Computed values

We ran r2SCAN on the point defect v_Si^× (site 2 of 3) in Ca2CoPt3Si4 (space group P-4m2) (30-atom supercell) (remark: doubtful) and found that its total magnetic moment per cell is 2.763 Bohr magnetons.
We ran PBEsol+D3(BJ) on the point defect Bi_S in MgCd5STe5 (space group P3m1) (1/4 substitution) and found that its total magnetic moment per cell is 1 Bohr magnetons and its largest local magnetic moment (spin contribution) is 0.445 Bohr magnetons.
When the point defect Sn_Ge in NaGeSbO5 (space group C2/c) (1/6 substitution) is calculated with HSE06 (remark: doubtful: it includes the strain energy of another functional's geometry), the substitutional energy is 1.35 eV.
We ran PBEsol on LaY5Ni4Au4 (space group P1) and found that its electronic DOS in a window of about ±0.4 eV centered on the Fermi energy is 0.686 states/eV per atom and its E_mix (ref. La3Ni2Au2 and Y3Ni2Au2, both C2/m) is 7.593 meV atom⁻¹.
We ran HSE12 on RuN2 (space group Pnnm) and found that its computed band gap Eg is 0.00 eV.
We ran HISS on the (110) surface plane of La2OSe2 (space group Cmc21) (8.0 Å slab) and found that its computed smallest direct gap is 3.381 eV.
When the (100) surface of Cs3H2F (space group I4/mmm) (10.8 Å film) is calculated with r2SCAN, the surface energy γ is 0.24 J m-2.
When AuAg4Al (space group Cmmm) is calculated with LDA (remark: doubtful: it includes the strain energy of another functional's geometry), the ΔHf is -0.11 eV/atom.
When Cl substituting for O (4-fold site) in BaTiAs2O8 (space group P-3) (1 in 24) is calculated with rVV10 (remark: doubtful: it includes the strain energy of another functional's geometry), the substitutional energy is 1.73 eV.
We ran HSE06 on the (11-20) surface plane of PtNi2Si3 (space group R3m) (5.6 Å slab) (remark: doubtful: the cells may differ in a second way, such as a distortion that only some of them made, so their differences needn't come from the stated change) and found that its E_vac − EF is 4.91 eV.
When Cd3MgZn2Se5Te (space group Cm) is calculated with r2SCAN, the CBM effective mass is 0.12 m_e.
We ran HSE06 on a (100)-oriented film of Sc4Ga2O (~8 Å thick, indexed on the ordered crystal's axes, outermost Sc replaced by Y) and found that its computed band gap Eg is 0.00 eV.
We ran LDA on the point defect Pd_Fe^× (site 1 of 4) in Fe15Pd (space group Pm-3m) (32-atom supercell) and found that its electronic DOS in a window of about ±0.4 eV centered on the Fermi energy is 1.105 states/eV per atom, its spin polarisation near the Fermi level is 5.16 %, its total magnetic moment per cell is 63.47 Bohr magnetons and its largest local magnetic moment (spin contribution) is 2.268 Bohr magnetons.
When the (100) surface plane of VAu3 (space group P4/nmm) (6.2 Å slab) is calculated with r2SCAN, the E_vac − EF is 4.72 eV.
We ran optPBE-vdW on Sc5Bi4Se (space group I4/mmm) and found that its electronic DOS in a window of about ±0.2 eV centered on the Fermi energy is 0.320 states/eV per atom.
We ran r2SCAN+SOC on the (10-11) surface plane of FeNi6 (space group R-3) (4.1 Å slab) and found that its computed band gap Eg is 0.00 eV.
We ran HSE06 on the point defect v_Ge^× (site 5 of 5) in SnGe5 (space group P-3m1) (36-atom supercell) and found that its electronic DOS in a window of about ±0.4 eV centered on the Fermi energy is 0.161 states/eV per atom.
When WPt3 (space group P63/mmc) is calculated with HSE06, the computed band gap Eg is 0.00 eV.
When Sc substituting for Nb in Ba3SrNb2O9 (space group P-3m1) (1 in 4) is calculated with WC, the total magnetic moment per cell is 1.994 Bohr magnetons and the largest local magnetic moment (spin contribution) is 0.377 Bohr magnetons.
We ran HSE06 on the point defect v_N^× in Ti3AlN2 MAX phase (vs. pure elements, 48 atoms/cell) (remark: doubtful: it includes the strain energy of another functional's geometry) and found that its formation energy E_f is 3.53 eV.
When a neutral O vacancy (site 1 of 3) in Cs3ReO5 (space group Cmcm) (36-atom cell, from the pure elements) is calculated with HSE06, the formation energy E_f is 3.01 eV.
When the (100) surface plane of Ti2PtNi2 (space group P4/mbm) (13.4 Å slab) is calculated with HSE06, the computed band gap Eg is 0.00 eV.
When a nanosheet of Sr2CaI6 (space group C2/m) (2-layer) is calculated with revTPSS, the EA is 2.70 eV.
We ran PBEsol+SOC on NaLi3NpO5 (space group Cm) and found that its magnetic moment per atom is 0.08 μ_B/atom.